Simulation summary

1. Ce2US5 in Pnma: r2SCAN theoretical minimum vertical gap between the valence and conduction bands 0.17 eV, theoretical band gap including spin-orbit coupling 0.00 eV
2. orthorhombic Al₃Ni₅ in Cmmm: r2SCAN volume 11.3 Å3/atom
3. alpha-CuAgPO₄: r2SCAN shifted to the HSE06 gap absorption threshold for vertical transitions at α = 1 μm⁻¹ 3.01 eV, theoretical onset energy in excess of the band gap E_g 0.02 eV, absorption threshold for vertical transitions at α = 10 μm⁻¹ 3.03 eV, α_dir(589 nm) 0.00 per μm, ideal solar cell efficiency η (thickness L = 0.5 μm, direct absorption) 4.3 %
4. MgHfIrPt in I-4m2: r2SCAN lightness in the CIE L*a*b* color space 79, a* value 6, CIE b* 14, C* value in CIELAB color space 15